First-principles data

DFT (r2SCAN) gives orthorhombic HfCa₆Se₅S₃ in Fmm2, no. 42 a harmonic mean of the directional hole effective masses of 0.569 m_e, a highest Γ-point phonon frequency of the simulation cell of 282.3 cm^-1 and an energy relative to the composition-weighted average of Ca₆HfS₈ and Ca₆HfSe₈ in their Fm3̄m forms of 9.459 meV per atom.
hybrid DFT (HSE06) gives monoclinic In₆Sb₃Te₂Se in C2/m, no. 12 a density of states N(E) averaged over approximately E_F ± 0.4 eV of 0.290 states/eV per atom.
PBEsol+D3(BJ)+SOC gives hexagonal MgBaPH in P6₃mc, no. 186 ((0001)-plane biaxial strain: -3%, cell clamped out of plane) a lowest zone-center optical phonon frequency (negative if imaginary) of 72.29 cm^-1.
optB86b-vdW gives hexagonal CuNiBa₂As₂ in P6̄m2, no. 187 a density of states N(E) averaged over approximately E_F ± 0.2 eV of 0.539 states/eV per atom.
PET-OMAD-S (machine-learned potential) gives orthorhombic TiW₂Nb₂Ta in Cmmm, no. 65 a volume per atom of 16.7 Å³/atom.
hybrid DFT (HSE06) gives monoclinic NiCu₂SiO₄ in P2/m, no. 10 (+1.6% [001] uniaxial strain) (remark: without LO-TO splitting) an ω_max(Γ) of 786 cm^-1.
DFT-PBEsol predicts that NbMoSi2 in Imm2 (on the lattice of NbMoAs2) has a density of states N(E) averaged over approximately E_F ± 0.2 eV of 0.644 states/eV per atom, a mean Fermi velocity ⟨v_F⟩ of 3.077 10⁵ m/s, a directionally averaged bare plasma frequency of 3.500 eV and a direction-averaged ρλ of 15.35 10⁻¹⁶ Ω m².
DFT-PBEsol predicts that monoclinic In₃AlAsSb₃ in Cm, no. 8 has a Hill shear modulus of 23.74 GPa, a modulus of elasticity (Hill average) of 61.16 GPa, a highest Γ-point phonon frequency of the simulation cell of 318.1 cm^-1, an energy relative to the composition-weighted average of In₄AsSb₃ and Al₄AsSb₃ in their I4̄2m forms of 2.320 meV per atom, a Voigt-Reuss-Hill Poisson ratio ν_VRH of 0.288 and a theoretical Vickers hardness (H_v, empirical model) of 3.585 GPa.